At the DD-RSH-CAM level, half-Heusler ZrNiGe in F-43m shows a calculated smallest direct gap of 0.957 eV.